{"formula": "gallium zinc oxide (amorphous, 1 Ga per 1 Zn)", "case": "O atom (bonded to 1 Ga and 2 Zn at 1.82 to 1.95 Å) (the highest in coupling of 3 such), no defects, quench #5", "xc": "r2SCAN with semicore states", "remark": "such values missed their lab check; a learned potential made the glass", "electric quadrupole coupling constant C_Q of the O-17 nucleus [MHz]": 4.97}
{"formula": "gallium zinc oxide (amorphous, 1 Ga per 2 Zn)", "case": "O atom (neighbours Ga at 1.92 Å (which has 5 O), Zn at 1.93 Å (4 O), Zn at 1.94 Å (4 O)), pristine, quenched model 2, 1 eV broadening, energies calibrated against the measured ZnO peak", "xc": "r2SCAN with half a core hole", "remark": "not checked against measurements; a learned potential made the glass", "maximum cross-section σ_max of the 1st of 3 O K-edge absorption peaks [Mb]": 1.17, "O K-edge XAS peak cross-section (peak 2 of 3) [Mb]": 0.88, "oxygen K-edge X-ray absorption cross section at peak 3 of 3 [Mb]": 0.57}
{"formula": "alpha-quartz GeO2", "sg": "P3121", "case": "Zr in an interstitial position, at the global minimum of its migration energy profile", "xc": "PBEsol", "remark": "a rival form or path lies close; not checked against measurements", "relaxation volume of the defect with charge +4, electron chemical potential at the VBM [Å³]": -5.5, "trace of the relaxation volume tensor for q = +4, EF at the CBM [Å³]": 14.5}
{"formula": "the intermediate in the aqueous oxidation of the Si-Si bond of SiF3-SiH2BH3⁻ (a cluster model of boron-doped silicon) by H2O2", "case": "3 further explicit waters, etchant at 1 mol/L, multistep oxidation; at this point: adduct", "xc": "ωB97M-V/SMD//B3LYP-D4", "Si-Si WBO (bond to leaving group)": 0.90, "intrinsic atomic orbital partial charge on the central silicon atom [e]": 1.60, "q_IAO(leaving Si) [e]": 0.24, "WBI of the newly formed Si–O bond": 0.43}
{"formula": "adsorbate-free Mo (110) facet", "case": "Al atom (bonded to C and 2 Cl, and to 2 Mo of the surface) of intact adsorbed AlMeCl2, θ = 0.89 nm⁻²", "xc": "r2SCAN ΔSCF on r2SCAN+rVV10 geometries", "remark": "its lab check passed, but had no case like this; its calibration, in a metal, may not carry over; at best metastable, as a reacted form is lower", "BE(Al 2p3/2) relative to the Fermi edge with single-line experimental calibration [eV]": 73.21}
{"formula": "Ir(111) (clean surface)", "case": "ordered monolayer of the alkyne C10H18 (R-C≡CH → RCC* + ½ H2, R = octyl)", "xc": "BEEF-vdW on rev-vdW-DF2 geometries", "remark": "not checked against measurements; a thicker slab probably binds a little more strongly; a small difference, which magnifies errors", "grafting energy per additional molecule between grafting densities of 3.93 and 4.49 nm⁻² (negative = favourable) [eV]": -1.2, "grafting energy per additional molecule between grafting densities of 4.49 and 5.24 nm⁻² (negative = favourable) [eV]": -1.0}
{"formula": "NH4⁺-assisted cleavage by F⁻ of the Si–O bond in a Si(OH)F2-OSi(OH)3 cluster representing SiO2 in water", "case": "associative mechanism, not the lowest pathway located, 3 additional explicit waters, preformed etchant complex at 1 mol/L", "xc": "ωB97M-V/C-PCM//B3LYP-D4", "remark": "this method missed its lab check", "Gibbs free energy barrier at 25 °C (largest rise from the reactants or any preceding minimum) [kJ mol⁻¹]": 79.1}
{"formula": "reaction Co(iPr-dad)2* → Co(CH3CH(CH3)NCHCNCH(CH3)CH3)(iPr-dad)* + H* on Co/Si-terminated CoSi2(110)", "case": "iPr-dad: 1,4-diisopropyl-1,4-diazabutadiene", "xc": "optB88-vdW//rev-vdW-DF2", "remark": "this method puts whole depositions too far uphill", "ΔrE for separately adsorbed species [eV]": -1.77}
{"formula": "ordered AlSb0.5As0.5", "sg": "P-4m2", "case": "F in an interstitial position, ordered phase of the alloy", "xc": "r2SCAN+rVV10", "Bader charge of the F atom in charge state +1 [e]": -0.91, "Bader charge of the F atom in charge state 0 [e]": -1.01, "Bader charge of the F atom in charge state -1 [e]": -0.99}
{"formula": "the aqueous cleavage of the Si-N bond of SiF3-N(SiH3)2 (a cluster model of silicon nitride) by water (helped by H2PO4⁻)", "case": "3 further explicit waters, etchant at 1 mol/L, associative path", "xc": "ωB97M-V/SMD//B3LYP-D4", "remark": "this method missed its lab check; another of the molecules may react from a side branch more easily; another path, with a much lower barrier, may be taken instead; ωB97M-V's Si-N barriers are far below those from measured etch rates", "gas-phase electronic energy component of the Gibbs free energy of activation at 25 °C [kJ mol⁻¹]": 40.2, "continuum solvation term of the activation Gibbs energy ΔG‡ at 25 °C [kJ mol⁻¹]": -1.1, "vibrational zero-point term in the activation Gibbs energy at T = 25 °C [kJ mol⁻¹]": -2.7, "thermal enthalpy correction to ΔG‡ (excluding ZPE) at 25 °C [kJ mol⁻¹]": -4.0, "entropic contribution (−TΔS‡) to the Gibbs free energy of activation at 25 °C [kJ mol⁻¹]": 9.3}
{"formula": "InGaZnO4 (amorphous)", "case": "O atom (bonded to 2 In and 1 Ga; 3.27 Å from the defect) at interstitial H (charge -1; as a hydroxyl; nearest metals Ga at 2.6 Å, Ga at 2.7 Å, In at 2.9 Å, Ga at 3.0 Å and Ga at 3.4 Å)", "xc": "LAK on r2SCAN geometries", "remark": "such values missed their lab check; a learned potential made the glass; metals trap two of the electrons, and in HSE06 such forms are almost never as stable as charge +1; includes a lasting rearrangement of the glass", "electric quadrupole coupling constant C_Q of the O-17 nucleus [MHz]": 3.20}
{"formula": "Mo3Al", "sg": "Pm-3n", "case": "Au substitutional on Al", "xc": "PBEsol on r2SCAN geometries", "remark": "not checked against measurements", "Au impurity formation energy, referenced to bulk Au and bulk Al [eV]": 1.50}